DFT results

* gas-phase reaction Si(NHtBu)(OMe)3 → Si(NH2)(OMe)3 + Me2C=CH2: CCSD(T)//PBE0-D3(BJ) (remark: not checked against measurements) enthalpy of activation at 298 K (one step) 302.6 kJ/mol
* 2L WSe₂ (R-type, AbA BcB → AbA CaC sliding), under a vertical pressure of 1 GPa, sites lettered from the bottom, anions in capitals: DFT-LDA (remark: not checked against measurements) C11 (2D, monolayer) 133.7 N/m, C12 (2D, monolayer) 23.4 N/m
* a-InGaZnO₄ (low density, 4.75 g/cc), O atom (of a hydroxyl; neighbours Zn at 2.00 Å (which has 3 O), Zn at 2.04 Å (5 O); H at 0.968 Å; 0.97 Å from the defect) at interstitial H (charge -1; as a hydroxyl; nearest metals Zn at 2.5 Å, Zn at 2.5 Å, Zn at 3.2 Å, Ga at 3.6 Å and In at 3.6 Å): DFT (r2SCAN) (remark: not checked against measurements; a learned potential made the glass; metals trap two of the electrons, and in HSE06 such forms are almost never as stable as charge +1; without the cell's charged background, about 0.2 eV higher per unit of positive charge; with the core hole its sign may differ) initial-state ΔBE(O 1s) vs. the O mean in the defect-free film -0.29 eV, O 1s BE shift (initial state only, same atom, defective minus pristine) -0.02 eV
* the gas-phase reaction CH3C(O)OH + cyclo[OSiH2OSiH2OSiH2OSiH2] → CH3C(O)OSiH2OSiH2OSiH2OSiH2OH, second reactant: a molecular model of a siloxane ring of four Si; surface modeled: silica: r2SCAN-D4//ωB97X-D3(BJ) (remark: not checked against measurements) enthalpy change of the reaction at 298 K -9.4 kJ/mol
* adsorbate-free GaN(112̄0), reaction Si (adatom) + Ga (top layer) → Si (top layer) + Ga (adatom) (incorporation of an adatom), 1.14 nm² cell: HSE06-D3(BJ)//r2SCAN+rVV10 (remark: not checked against measurements) incorporation energy ΔE (exothermic negative) -2.15 eV
* SiY (Cmcm), missing silicon atom (v_Si): DFT (PBEsol) (remark: the same calculation in r2SCAN missed its lab check on diffusion in compounds) activation energy for migration along [001] 0.83 eV, c-axis diffusion activation energy Q, E_f + Em, stoichiometric composition at 300 °C 3.12 eV
* Mo(cyclo[C(CH2CH2)CHCHCHCH]) adsorbed on Mo(110): optB88-vdW//rev-vdW-DF2 (remark: the same calculation in rev-vdW-DF2 missed its lab check) reaction energy of formation from solid molybdenum, gaseous CH₄ and gaseous H₂ 6.10 eV
* a-SiO₂ with 4.1 Si-CH₃ groups/nm², etch step (*O)3Si(CH3) + HF(g) + HF(g) → (*O)2SiF(CH3) + *OH + HF(g) (HF breaking the Si-O back bond, with a second HF as the proton's relay), at the Si that starts bonded to O at 1.62, O at 1.64, O at 1.67 and C at 1.85 Å, whose 1.62 Å bond breaks, 1.45 nm² cell: r2SCAN+rVV10 (remark: one patch of a glass that a learned potential made; one site of one small amorphous model) change in zero-point energy from the adsorbed reactant to the transition state -0.06 eV, zero-point energy difference, transition state minus isolated reactants 0.10 eV, ZPE contribution to E_coads of both molecules before reaction 0.15 eV